First-principles data

r²SCAN predicts that Li<sub>3</sub>VO<sub>4</sub> (lithium orthovanadate) (I-42m) has an E<sub>f</sub> of -2.59 eV per atom.